Computed values

crystal  symmetry  theory  result
RbSnGeTe3  Cmcm  r2SCAN+rVV10  unscreened Drude ħω_p 1.88 eV; minimum unscreened plasma energy over polarizations 0.50 eV; lowest plasmon energy 12.42 eV; solar absorptance of an opaque sample 65 %; light transmittance τv of a 10 nm layer 43 %; width of the hyperbolic region 0.27 eV
ScMgSn2  I4/mmm  r2SCAN  width of the hyperbolic region 0.00 eV; mean imaginary part of the interband dielectric function from 800 to 2500 nm 39